First-principles data

Within LDA, In4Zn2TiZr5 (space group I4/mmm) (remark: doubtful: it includes the strain energy of another functional's geometry) is found to have an excess enthalpy over a mechanical mixture of P4/mmm Zr3ZnIn2 and P4/mmm Ti3ZnIn2 of 7.123 meV/atom.
Y3MoRu4 (space group P4/mmm) was studied in PET-OMat-S (machine-learned potential), where its K_0 equals 129 GPa.
Within OFR2, NbTiSi2 (space group Immm) (constrained to the TiVSi2 lattice) is found to have a computed band gap E_g of 0.00 eV.
Ru2MnSb (space group R-3m) was studied in r²SCAN, where its atomic volume equals 15.0 A^3/atom.
cinnabar cadmium telluride (-1.2% (10-10) biaxial strain) was studied in HLE16, where its computed band gap E_g equals 0.91 eV. In experiments on unstrained CdTe (F-43m), the band gap is 1.44 eV (298 K).
Within PBEsol, gadolinium oxybromide (GdOBr) (space group P4/nmm) is found to have a maximum local spin moment of 6.712 μ_B.
BaAuZn2 (space group R3m) (on the lattice of BaCuZn2) was studied in HISS, where its near-Fermi-level density of states (DOS, window half-width ≈ 0.2 eV) equals 0.397 states/eV per atom and its avg. Fermi velocity v_F equals 7.415 10⁵ m/s.
La3YBi4 (space group Cmmm) was studied in BEEF-vdW, where its near-Fermi-level density of states (DOS, window half-width ≈ 0.2 eV) equals 0.127 states/eV per atom.
Within r2SCAN+D3(BJ), divanadium pentasulfide (V2S5) (space group P2_1/m) (-0.5% (001) biaxial strain) is found to have an E(ε) − E(0) of 0.375 meV/atom and an avg. in-plane stress (+ = tension) of -0.607 GPa.
TiGeTe (space group P4/nmm) was studied in PBEsol, where its atomic volume equals 18.8 A^3/atom.
GaZnMg2Sr (space group I4mm) was studied in PET-OMAD-S (machine-learned potential), where its Hill shear modulus equals 16.59 GPa, its modulus of elasticity (Hill average) equals 43.62 GPa, its elastic modulus C11 equals 46.69 GPa, its elastic modulus C12 equals 35.26 GPa, its elastic modulus C13 equals 33.33 GPa and its elastic modulus C33 equals 56.44 GPa.
Within LDA, NbAs (space group I41md) (+5.4% shear strain between [100] and [001]) is found to have a lowest optical phonon frequency at Γ (imaginary shown as negative) of 151.2 cm^-1.
Ga2AlAs2Sb (space group P3m1) was studied in WC, where its E_f equals -0.23 eV/atom.
HgZnNi2Pt8 (space group I4/mmm) was studied in SevenNet-0 (machine-learned potential), where its atomic volume equals 15.3 A^3/atom.
AlAgSiSe4 (space group I-4) was studied in PET-OMAD-S (machine-learned potential), where its lowest optical phonon frequency at Γ (imaginary shown as negative) equals 49.90 cm^-1.
Within PET-OMat-S (machine-learned potential), V4CoTiHf2Ge4 (space group Amm2) is found to have an E_f of -0.40 eV/atom.
Within PBEsol, Zr2Mg3 (space group R-3m) is found to have a lowest optical phonon frequency at Γ (imaginary shown as negative) of 63.98 cm^-1.
Tl4As3Bi (space group P-43m) was studied in LAK, where its atomic volume equals 35.8 A^3/atom.
Within PET-MAD-S 1.6+D3(BJ) (machine-learned potential), SnCu2Br6 (space group R-3) is found to have a K_0 of 17 GPa.
Ba4SeTe3 (space group Cmmm) was studied in HSE06, where its computed lowest direct band-gap energy E_dir equals 2.355 eV.
Sc4As3S (space group Cmmm) was studied in HSE06, where its near-Fermi-level density of states (DOS, window half-width ≈ 0.4 eV) equals 0.210 states/eV per atom.
Within r²SCAN, CrMoV2 (space group F-43m) (-1.5% (001) biaxial strain) is found to have a crystal density of 7.954 g cm⁻³, a mean nearest-neighbour (NN) spacing of 2.569 Å, a minimum first-shell distance around Cr of 2.569 Å, a maximum first-shell Cr–neighbour separation r_max of 2.569 Å and a strain component in the direction normal to (001) of 1.316 %.
Al2Ga3N3As2 (space group R3m) was studied in PET-OMAD-S (machine-learned potential) (remark: without LO-TO splitting), where its highest optical phonon frequency at Γ equals 691 cm^-1.
LaCo2NiC (space group P4/mmm) was studied in HSE06, where its atomic volume equals 12.7 A^3/atom.